With vdW-DF3-opt2, we obtain for MgNi2Cu3 (space group P6/mmm) an average volume per atom of 13.0 Å3/atom.